According to DFT (PBEsol), Rh2CoAl3 in P-3m1 has a compression modulus of 205 GPa.
According to PET-MAD-S 1.6 (machine-learned potential), Sr2Cu2HfSe5 in C2/m has a compression modulus of 51 GPa.
At the PET-OMAD-S+D3(BJ) (machine-learned potential) level, Li2MgTiSe4 in P2/m shows a compression modulus of 53 GPa.
At the PET-MAD-S 1.6 (machine-learned potential) level, Ba6Cu2AuBi3 in Immm shows a compression modulus of 28 GPa.
At the DFT (PBEsol) level, InGa4AlP6 in P3m1 shows a compression modulus of 81 GPa.
At the HSEsol level, Mg2YSi2 in P4/mmm shows a compression modulus of 77 GPa.
According to PET-OMat-S (machine-learned potential), Be3Zn2S3Se2 in R3m has a compression modulus of 72 GPa.
At the PET-OMat-S (machine-learned potential) level, NbNiCuAl in P63mc shows a compression modulus of 158 GPa.